RPBE ΔSCF on r2SCAN+rVV10 geometries gives a surface Co atom (bonded to 9 Co, and to F of the adsorbate; 0.1 Å above the adsorbate-free surface's top heavy atom; one of 3 alike) beside adsorbed atomic F on pristine cobalt (0001) substrate (areal coverage of 1.19 per square nanometer) (remark: its lab check passed, but had no case like this; about the mean of a spin-split line) an EB(Co 2p3/2) − EB(substrate Co 2p3/2) of -0.18 eV.